First-principles data

The point defect Mo_Sn in tetragonal rutile SnO2 (charge +1, spin 1/2, about D2h symmetry, nucleus: O with 1 Mo at 1.95 Å and 2 Sn at 2.15 Å, 1.95 Å from the atom with the most spin, mean of 2 alike) was studied in r2SCAN on HSE06 geometries, where its electric quadrupole interaction constant eQV_zz/h of O-17 equals 3.53 MHz and its ∫(ρ↑ − ρ↓) dV over the atom's Voronoi cell equals -0.012 electrons.

Within r2SCAN on HSE06 geometries, Ga_Zr–Al_Zr in monoclinic ZrO2 (charge -1, spin 1/2, about C1 symmetry, nucleus: O with 1 Al at 1.94 Å and 1 Zr at 2.23 Å, with the most spin) (remark: this charge is never the stable one) is found to have an electric quadrupole interaction constant eQV_zz/h of O-17 of -12.7 MHz and a ∫(ρ↑ − ρ↓) dV over the atom's Voronoi cell of 0.755 electrons.

Within r2SCAN on HSE06 geometries, the point defect Pt_i in alpha-Al2O3 [R-3c, #167] (charge -1, spin 1/2, about C1 symmetry, nucleus: O with 3 Al at 1.81 to 1.94 Å and 1 Pt at 2.23 Å, 2.23 Å from the atom with the most spin) (remark: this charge is never the stable one) is found to have an electric quadrupole interaction constant eQV_zz/h of O-17 of 2.20 MHz and a ∫(ρ↑ − ρ↓) dV over the atom's Voronoi cell of 0.142 electrons.

In_Hf–C_O in baddeleyite-type HfO2 (charge 0, spin 1/2, on the O site with 3 Hf at a mean 2.08 Å, about C1 symmetry, nucleus: O with 3 Hf at 2.13 to 2.18 Å and 1 In at 2.42 Å, 2.87 Å from the atom with the most spin) was studied in r2SCAN on HSE06 geometries (remark: the sign means little, as η is near 1), where its electric quadrupole interaction constant eQV_zz/h of O-17 equals -0.52 MHz.

Sn_Si–S_O in alpha-quartz SiO2 (charge +3, spin 1/2, about C1 symmetry, nucleus: O with 1 S at 1.55 Å and 1 Si at 1.74 Å, 1.55 Å from the atom with the most spin) was studied in r2SCAN on HSE06 geometries, where its electric quadrupole interaction constant eQV_zz/h of O-17 equals -8.32 MHz and its ∫(ρ↑ − ρ↓) dV over the atom's Voronoi cell equals 0.149 electrons.

Within HSE06 hybrid DFT, V_O–Si_La in A-type La2O3 (charge 0, spin 1/2, on the O site with 4 La at a mean 2.39 Å, about Cs symmetry, nucleus: O with 4 La at 2.36 to 2.41 Å, 4.66 Å from the atom with the most spin) (remark: this charge is never the stable one; the sign means little, as η is near 1) is found to have an electric quadrupole interaction constant eQV_zz/h of O-17 of -0.56 MHz and an asymmetry of the EFG tensor of 0.93.

Within r2SCAN on HSE06 geometries, Zn_Ga–Fe_Ga in β-Ga2O3 (charge +2, spin 3, on the Ga site with 4 O at a mean 1.84 Å and the Ga site with 6 O at a mean 2.00 Å, about C1 symmetry, nucleus: O with 2 Ga at 1.91 to 2.05 Å and 1 Zn at 2.00 Å, 4.7 Å from the atom with the most spin) (remark: the ground state is unsure) is found to have an electric quadrupole interaction constant eQV_zz/h of O-17 of -7.58 MHz and a ∫(ρ↑ − ρ↓) dV over the atom's Voronoi cell of 0.633 electrons.

Within r2SCAN on HSE06 geometries, Al_Ge–Al_Ge in rutile GeO2 (charge -1, spin 1/2, about Cs symmetry, nucleus: O with 1 Ge at 1.97 Å and 2 Al at 1.97 to 2.01 Å, with the most spin) is found to have an electric quadrupole interaction constant eQV_zz/h of O-17 of -6.73 MHz and a ∫(ρ↑ − ρ↓) dV over the atom's Voronoi cell of 0.575 electrons.